Calculated properties

* AuSbAs2 (R3m, rhombohedral), Sb-121 Mossbauer data: r²SCAN isomeric shift of Sb referred to InSb -2.25 mm/s, quadrupole coupling eQV_zz at the Sb site 1.37 mm/s, zz component of the Sb electric-field-gradient tensor in its principal axis system -3.12 ×10²¹ V/m², antimony electric field gradient (EFG) asymmetry parameter 0.00